Within rev-vdW-DF2, the band of the bend of OH bonded to Si (the highest in wavenumber of 3 such; one mode per cell) at the reacting site before the step O-H* + Si(nPr)(OMe)3 → O-Si(OMe)3* + C3H8 on amorphous SiO2 with 4.1 OH per nm² (1.5 nm² cell) (remark: such values missed their lab check in r2SCAN+rVV10; one small patch, and a learned potential made the glass) is found to have a harmonic vibrational frequency of 1143 cm^-1.